Calculations on the (100) surface of Hf2CoSn [P21/m] (5.4 Å film) with optB88-vdW yield a WF of 4.12 eV. Calculations on the (100) WSnF$_{5}$ surface [No. 15] (8.4-Å-thick slab) with LDA yield a WF of 4.34 eV. Calculations on the (110) Sr$_{3}$MgIn$_{2}$ surface [No. 123] (8.6-Å-thick slab) with r2SCAN+SOC yield a WF of 3.12 eV. Calculations on the (010) BaPdIn surface [No. 12] (9.5-Å-thick slab) with HSE yield a WF of 3.04 eV. With WC, we obtain for Te incorporated on the Br sublattice (TeBr) in a sheet of lutetium oxide bromide (dopant: Te, 25%) (remark: doubtful) a WF of 5.77 eV. Calculations on the (100) surface of Mg2YAu2 [I4/mmm] (6.1 Å film) with TM yield a WF of 3.67 eV. Calculations on the (100) surface of LaRhPdIn2 [P4/nmm] (4.5 Å film) with r²SCAN yield a WF of 3.51 eV. With MS1, we obtain for the (110) Mo$_{4}$Cr$_{5}$ surface [No. 139] (6.3-Å-thick slab) a WF of 4.74 eV. With LDA, we obtain for the (11$\bar{2}$0) V$_{4}$W surface [No. 166] (8.5-Å-thick slab) a WF of 4.97 eV. Calculations on the (110) surface of Nb4Ru [C2/m] (12.7 Å film) with HSE yield a WF of 4.08 eV. With GGA-PBEsol, we obtain for the (101) Nb$_{5}$Ga$_{3}$ surface [No. 140] (4.5-Å-thick slab) a WF of 4.21 eV. With WC, we obtain for the (001) silver(III) fluoride surface [No. 62] (8.4-Å-thick slab) (remark: doubtful) a WF of 8.46 eV. Calculations on the (11$\bar{2}$0) SrIrCuZn surface [No. 160] (4.3-Å-thick slab) with r2SCAN+SOC yield a WF of 3.71 eV. With r²SCAN, we obtain for the (110) surface of YSc2Al [P4mm] (7.0 Å film) a WF of 3.18 eV. With r2SCAN+SOC, we obtain for the (110) surface of MgRhCuSn [F-43m] (4.4 Å film) a WF of 3.73 eV. With HSE, we obtain for the (100) MgZr$_{2}$In surface [No. 139] (8.7-Å-thick slab) a WF of 3.83 eV. Calculations on the (010) TcP$_{3}$ surface [No. 62] (4.6-Å-thick slab) with GGA-PBEsol yield a WF of 4.38 eV. Calculations on the (0001) Fe$_{4}$CoAl$_{2}$ surface [No. 166] (5.8-Å-thick slab) with LDA yield a WF of 4.65 eV. Calculations on the (11$\bar{2}$0) Zr$_{3}$N$_{2}$ surface [No. 160] (6.4-Å-thick slab) with LDA yield a WF of 3.48 eV. With GGA-PBEsol, we obtain for the (001) surface of BaZnSn2 [Cmcm] (7.1 Å film) a WF of 3.87 eV. With optPBE-vdW, we obtain for the (100) CaCo$_{2}$As$_{2}$ surface [No. 129] (8.1-Å-thick slab) a WF of 4.12 eV. With r²SCAN, we obtain for a (11$\bar{2}$0) surface slab of Ba$_{5}$Sr$_{2}$ (approx. thickness: 10 Å, orientation: {110} (parent cubic basis), substitution: K for outermost Ba) a WF of 2.30 eV. With HSE, we obtain for the (110) surface of Ti3TaRu4 [P4/mmm] (4.3 Å film) a WF of 4.35 eV. Calculations on the (100) Hf$_{2}$Co$_{2}$Au surface [No. 127] (3.5-Å-thick slab) with LDA yield a WF of 3.84 eV. With HSE, we obtain for the (100) LaAuZn$_{2}$In surface [No. 119] (8.7-Å-thick slab) a WF of 3.72 eV. With GGA-PBEsol, we obtain for the (001) neptunium surface [No. 62] (3.5-Å-thick slab) a WF of 3.25 eV. Calculations on the (100) Y$_{2}$Ni$_{2}$Cu$_{3}$ surface [No. 12] (4.4-Å-thick slab) with r²SCAN yield a WF of 2.99 eV. Calculations on the (100) ScAsTe surface [No. 129] (5.8-Å-thick slab) with HSE yield a WF of 4.78 eV. Calculations on the (110) MnBiO$_{4}$ surface [No. 141] (7.7-Å-thick slab) with GGA-PBEsol yield a WF of 5.60 eV. Calculations on a neutral S vacancy (site 1 of 3) in a sheet of V2Sn2S3Se5 (36-atom cell) with GGA-PBEsol (remark: doubtful) yield a WF of 5.34 eV. Calculations on the (001) CuTiGe surface [No. 139] (13.0-Å-thick slab) with LDA yield a WF of 3.73 eV. Calculations on a (110) surface slab of Zr$_{4}$FeAg (around 9 angstroms thick, outermost zirconium swapped out for titanium) with r²SCAN yield a WF of 3.32 eV.